DFT results

## cubic Ir7Sn (space group Fm-3m)
SG4 results
ΔEf: 0.00 eV per atom

## CdHg3S2Te2 (space group R3m)
r2SCAN results
ΔEf: -0.24 eV per atom

## orthorhombic Ir2Rh4Al3Ge3 (space group Pmmm)
PET-OMat-S (machine-learned potential) results
ΔEf: -0.60 eV per atom

## monoclinic TlInSe (space group C2/m)
OFR2 results
remark: doubtful: it includes the strain energy of another functional's geometry
ΔEf: -0.37 eV per atom

## tetragonal Ir3Au (space group I4/mmm)
LDA results
remark: doubtful: it includes the strain energy of another functional's geometry
ΔEf: 0.36 eV per atom

## orthorhombic ordered Cd0.75Hg0.25S (space group Pmm2)
r2SCAN results
ΔEf: -0.64 eV per atom

## tetragonal TaAuGa2 (space group P4/mmm)
AM05 results
ΔEf: -0.21 eV per atom

## tetragonal LaNiSi (space group I41md)
PBEsol results
ΔEf: -0.73 eV per atom

## TaTi5C4 (space group P3m1)
AM05 results
remark: doubtful: it includes the strain energy of another functional's geometry
ΔEf: -0.66 eV per atom

## tetragonal Zr2MnIn (space group P4/mmm)
SCAN results
remark: doubtful: it includes the strain energy of another functional's geometry
ΔEf: -0.27 eV per atom

## ScHf4Fe5 (space group P4/mmm)
PBEsol results
ΔEf: -0.34 eV per atom

## tetragonal MnNi3Al2 (space group P4/mmm)
PBEsol results
ΔEf: -0.44 eV per atom

## rhombohedral CaInAsSe (space group R3m)
LDA results
remark: doubtful: it includes the strain energy of another functional's geometry
ΔEf: -0.86 eV per atom

## trigonal VMo3Se7Te (space group P3m1)
r2SCAN+D3(BJ) results
ΔEf: -0.71 eV per atom

## monoclinic Li5AgSe4 (space group C2/m)
r2SCAN results
ΔEf: -0.99 eV per atom

## orthorhombic CuCoF4 (space group Immm)
LDA results
remark: doubtful: it includes the strain energy of another functional's geometry
ΔEf: -1.79 eV per atom